Simulation summary

Within r2SCAN with half a core hole, an O atom (of a hydroxyl; neighbours In at 2.18 Å (which has 5 O), In at 2.19 Å (5 O); H at 0.982 Å; 0.98 Å from the defect) at interstitial H (charge +1; as a hydroxyl; nearest metals In at 2.6 Å, In at 2.6 Å, In at 3.0 Å, In at 3.1 Å and In at 3.2 Å) in amorphous In-Ga-Zn oxide (In:Ga:Zn = 10:1:1) (remark: such values missed their lab check; a learned potential made the glass; includes a lasting rearrangement of the glass) is found to have a shift of the onset of the O K-edge absorption (relative to the same atom without the defect) of 2.12 eV and a shift of the centroid of the O K-edge absorption (relative to the same atom without the defect) of 1.91 eV. Within LAK with a full core hole on r2SCAN geometries, an O atom (of a hydroxyl; neighbours Zn at 2.13 Å (which has 4 O), In at 2.19 Å (6 O), In at 2.20 Å (6 O); H at 1.010 Å; 1.01 Å from the defect) at interstitial H (charge +1; as a hydroxyl; nearest metals Zn at 2.4 Å, Zn at 2.6 Å, In at 2.6 Å, In at 2.8 Å and In at 3.0 Å) in amorphous In-Zn oxide (In:Zn = 1:1) (remark: such values missed their lab check; a learned potential made the glass) is found to have a shift of the onset of the O K-edge absorption (relative to the same atom without the defect) of 1.62 eV and a shift of the centroid of the O K-edge absorption (relative to the same atom without the defect) of 1.34 eV.